{"compound": "the aqueous cleavage of the Si-C bond of Si(OH)3-CH2Cl (a cluster model of a low-k film, as made or after a plasma) by water", "system": "3 further explicit waters, in pure water, associative path", "method": "PBE0-D3(BJ)/SMD//B3LYP-D4", "remark": "this method missed its lab check", "G(reactant complex) − G(separated reactants) at 25 °C [kJ/mol]": 5.2, "ΔGIM relative to the sum of the isolated reactants (adduct intermediate, T = 25 °C) [kJ/mol]": 58.3, "ΔG(25 °C) for separated reactants → TS2 (2 H transfers accompanying Si–C cleavage) [kJ/mol]": 165.0, "product-complex free energy at 25 °C, referenced to the free reactants [kJ/mol]": -83.7}
{"compound": "reaction Ir(cod)Cp(g) + 26 HCOOH(g) → Ir(s) + 39 CO(g) + 43/2 H2(g) + 13 H2O(g)", "system": "cod: 1,5-cyclooctadiene", "method": "optB88-vdW//rev-vdW-DF2", "remark": "this method missed its lab check, putting depositions too far uphill", "reaction energy from total electronic energies [eV]": 38.76, "reaction Gibbs energy at 200 °C with all gaseous species at partial pressures of 1 bar [eV]": 0.44, "reaction Gibbs energy at 300 °C with all gaseous species at partial pressures of 1 bar [eV]": -6.18, "reaction Gibbs energy at 400 °C with all gaseous species at partial pressures of 1 bar [eV]": -12.81}
{"compound": "gas-phase RuHCl fragmenting into RuH and atomic chlorine", "method": "ωB97M-V//ωB97X-D3(BJ)", "remark": "not checked against measurements; a ground state's spin is unsure", "dissociation energy at 0 K [eV]": 3.46}
{"compound": "clean Ru(0001) surface", "system": "C atom (in C8H10O2Ru; bonded to 3 C and Ru; one of 2 alike) of the adsorbed product of the step Ru(dmbd)(CO)3 → Ru(dmbd)(CO)2* + CO* (dmbd = 2,3-dimethylbutadiene), coverage 0.99 × 10¹⁴ cm⁻²", "method": "r2SCAN ΔSCF on r2SCAN+rVV10 geometries", "remark": "not checked against measurements; the product may have lower forms; a charge-transfer final state, so the main line may lie higher", "core-level C 1s binding-energy shift (relative to C bonded to 3 C and Ru in gaseous Ru(dmbd)(CO)3, after adding the adsorbate-free surface's work function) [eV]": -1.38, "final-state (screening) part of the C 1s shift (relative to C bonded to 3 C and Ru in gaseous Ru(dmbd)(CO)3, after adding the adsorbate-free surface's work function) [eV]": -1.92}
{"compound": "gas-phase dissociation WO2(NMe2) → WO2 + NMe2", "method": "ωB97M-V//ωB97X-D3(BJ)", "remark": "not checked against measurements; spin-contaminated", "dissociation energy at 0 K [eV]": 4.31}
{"compound": "amorphous Si3N4 with 4.3 NH2 and 4.3 NH per nm²", "system": "etch step (*N)3SiF + H2O(g) → (*N)2SiF(OH) + *NH (H2O breaking the Si-N back bond), site with one Si atom initially bonded to one F (1.59 Å) and three N (1.73, 1.76, 1.78 Å), 1.16 nm² surface cell", "method": "r2SCAN+rVV10", "remark": "this method missed its lab check on barriers; its edge-sharing tetrahedra may be unusually reactive; one patch of a glass that a learned potential made; one site of one small amorphous model; the surface is metastable, as it has a lower form", "energy barrier from the adsorbed state [eV]": 0.98, "transition-state energy vs. reactants at infinite separation [eV]": 0.34, "activation barrier in the reverse direction [eV]": 1.98}
{"compound": "free-standing Hf0.5Zr0.5O2 slab (parent phase: tetragonal P42/nmc, orientation: (112), cation layers: 16)", "system": "indexed with a = 3.6 Å, b = 3.6 Å, c = 5.2 Å, alternating Hf/Zr layers, no adsorbates", "method": "r2SCAN+rVV10", "remark": "not checked against measurements; it may have no barrier to the lower form; only metastable", "interlayer spacing between cation layers 7 and 8 (numbered from the surface, averaged over both faces) [angstrom]": 1.812, "interlayer spacing between cation layers 8 and 9 (numbered from the surface, averaged over both faces) [angstrom]": 1.809}
{"compound": "underdense amorphous InGaZnO4 of density 4.75 g/cm³", "system": "8 O atoms (those within 4 Å of the defect) at interstitial H (charge -1; as H on metal; nearest metals Ga at 1.6 Å, Ga at 3.3 Å, Zn at 3.5 Å, Zn at 3.5 Å and Ga at 3.6 Å)", "method": "DFT-r2SCAN", "remark": "not checked against measurements; a learned potential made the glass; usually not the lowest form at this charge; includes a lasting rearrangement of the glass; without the cell's charged background, about 0.2 eV higher per unit of positive charge", "mean O 1s ΔBE (initial state, same atoms, defective minus defect-free) [eV]": -0.12}
{"compound": "Si0.5Ge0.5(100)-(2×1):H (one H bonded to each dimer atom)", "system": "band of the antisymmetric Mo-O stretch of O bonded to Mo (one mode per cell) at the reacting site after the step Si-H* + MoO2Cl2 → Si-MoO2Cl* + HCl, A_cell = 1.2 nm²", "method": "DFT-PBEsol", "remark": "not checked against measurements; one random arrangement of the alloy; the product may have lower forms", "out-of-plane IR intensity per cell [km/mol]": 9.7}
{"compound": "the reaction SiH3* → SiH2* + H* on Sc/Si-terminated ScSi(010) (axes c < a < b)", "method": "harmonic transition-state theory on rev-vdW-DF2", "remark": "this method missed its lab check on barriers", "log10 k_fwd (s⁻¹) at 200 °C": 10.7, "log10 k_fwd (s⁻¹) at 300 °C": 10.9, "log10 k_fwd (s⁻¹) at 400 °C": 11.1}
{"compound": "aqueous half-reaction [VO(H2O)5]²⁺ + e⁻ ⇌ [V(OH)2(H2O)4]⁺", "method": "r2SCAN-D4/SMD//B3LYP-D4 with 12 explicit outer waters", "remark": "the method's mean absolute error on like measurements is 0.30 V; a structure keeps a stray imaginary mode", "E° vs SHE [V]": 0.05}
{"compound": "monoclinic (P21/c) ZrO2 with Bi on 18.8% of the cation sites and compensating vacancies on 4.69% of the O sites", "system": "stress-free, one quasi-random Zr26Bi6O61 cell", "method": "HSE06 on r2SCAN+rVV10 geometries", "remark": "not checked against measurements; a more distorted form of the stress-free polar phase is lower", "energy difference from the polar Pca2_1 phase, E − E(Pca2_1) [meV per formula unit]": -5.8}
{"compound": "SiI2N(C(CH3)(NCH3))(CH3) adsorbed on Ni/Si-terminated NiSi(010) (axes b < a < c)", "method": "r2SCAN+rVV10//rev-vdW-DF2", "remark": "the same calculation in rev-vdW-DF2 missed its lab check", "formation energy w.r.t. CH4(g), NH3(g), SiH4(g), HI(g) and H2(g) [eV]": -0.01}
{"compound": "reaction cyclo[C(CH2CH3)CH2CH2CHCH]* → EtCpH* + H* on Al/Co-terminated CoAl(110)", "system": "EtCpH: 1-ethylcyclopentadiene", "method": "harmonic transition-state theory on r2SCAN+rVV10//rev-vdW-DF2", "remark": "the same calculation in rev-vdW-DF2 missed its lab check on barriers; the slab's lower magnetic state isn't used", "log10 k_fwd (s⁻¹) at 200 °C": 10.1, "log10 k_fwd (s⁻¹) at 300 °C": 10.6, "log10 k_fwd (s⁻¹) at 400 °C": 10.9, "log10 of the reverse rate constant in s⁻¹ at 300 °C, per site at unit coverages": 2.0}
{"compound": "Σ3 (110) twist grain boundary in bcc Mo", "method": "DFT-PBEsol", "remark": "the same calculation in r2SCAN missed its lab check", "excess energy of the grain boundary per unit area [J/m²]": 0.621}
{"compound": "ZB InP", "system": "vanadium substituting for In, growth conditions chosen to minimise the dopant's formation energy, chemical potentials of -1.57 eV (V) and -0.46 eV (In) referenced to the elements", "method": "r2SCAN+rVV10 with HSE06 band edges", "remark": "not checked against measurements", "formation energy E_f of the defect with charge +1 for a Fermi level at the top of the valence band [eV]": 1.37, "formation energy E_f of the defect with charge 0 for a Fermi level at the top of the valence band [eV]": 1.43, "formation energy E_f of the defect with charge -1 for a Fermi level at the top of the valence band [eV]": 3.04, "defect formation energy at mid-gap [eV]": 1.43}
{"compound": "dangling bond on a Ga atom back-bonded to two As and one O, near the interface between Al2O3 and In0.5Ga0.5As(001) terminated by cations", "system": "0.5 Å into the In0.5Ga0.5As from interface 2, the lower cation-terminated (001) face of In0.5Ga0.5As against Al2O3, total charge 0, reaction: Ga• + H2O → Ga-OH + H", "method": "LC-ωPBE", "remark": "one path at one site in one model; the released atom ends up bonded, not free; not checked against measurements", "relative energy of the transition state (zero: separated neutral dangling bond and H2O gas molecule) [eV]": 0.54}
{"compound": "clean Si(001)-(2×1) surface with one P substituted just below the reaction site", "system": "reaction SiH4(g) → SiH3* + H* (dissociative adsorption) at the two atoms of one dimer (bare Si and bare Si), lateral cell area of 2.36 nm²", "method": "HSE06-D3(BJ)//r2SCAN+rVV10", "remark": "not checked against measurements; its electronic state is in doubt", "E_ads before reaction (negative = bound) [eV]": -0.50, "reaction energy relative to the separated reactants [eV]": -2.43}
{"compound": "gas-phase ligand exchange Pt(MeCp)(CH3)3 + Si2H6 → PtH(MeCp)(CH3)2 + CH3SiH2SiH3", "method": "PW6B95-D3(BJ)//ωB97X-D3(BJ)", "remark": "not checked against measurements; part of the path wasn't followed, so the barrier may be higher", "activation enthalpy ΔH‡ at 298 K for the singlet pathway from isolated reactants [kJ/mol]": 129.6}
{"compound": "cluster of 2 Ir atoms on pristine, unpassivated wurtzite ZnO(10-10)", "system": "lowest-energy geometry found, no chemical reaction with the support", "method": "DFT-PBEsol", "remark": "the same calculation in r2SCAN+rVV10 missed its lab check; rests on an intact structure that is metastable against reacting with the surface", "binding energy per atom relative to isolated adatoms (positive = bound) [eV]": 1.42, "energy to remove one atom from the cluster as an isolated adatom [eV]": 2.83, "energy per atom relative to the bulk metal [eV]": 3.89, "Eb/n relative to isolated gas-phase atoms (positive = bound) [eV]": 4.49}
{"compound": "wurtzite GaN containing 16.7 at.% boron relative to total cations", "system": "no applied stress, one SQS realization with cell contents Ga40B8N48", "method": "HSE06 on r2SCAN+rVV10 geometries", "remark": "this method missed its lab check", "computed band gap Eg (counting any defect levels) [eV]": 3.56}
{"compound": "the gas-phase dissociative ionization e⁻ + Y(NH2)3 → Y(NH2)2 + NH2⁺ + 2 e⁻", "method": "B2GP-PLYP-D3(BJ)//ωB97X-D3(BJ)", "remark": "not checked against measurements", "thermochemical threshold Eth(0 K) [eV]": 15.21}
{"compound": "F_O in amorphous In-Zn oxide (In:Zn = 5:1)", "system": "O site, originally CN = 3 with r(O–Zn) = 1.86, 1.98 Å and r(O–In) = 2.04 Å", "method": "DFT-r2SCAN", "remark": "a learned potential made the glass; not checked against measurements; one site in one model", "ΔE for filling V_O with ½F2 (q = 0 → +1, EF = E_CBM, negative if favorable) [eV]": -4.06, "ΔE for filling V_O with ½F2 (q = +2 → +1, EF = E_CBM, negative if favorable) [eV]": -4.47}
{"compound": "hydrogen interstitial near the interface between orthorhombic Hf0.5Zr0.5O2(100) and amorphous SiO2", "system": "2.7 Å into the amorphous SiO2 from interface 2, bonded to 1 O at charge +1, bonded to 1 Si + 1 Zr at charge -1, Fermi level at the VBM of orthorhombic Hf0.5Zr0.5O2, against H2 molecules", "method": "DFT-HSE06", "remark": "one site in one model; not checked against measurements", "ΔEf, charge state 0 [eV]": 2.27}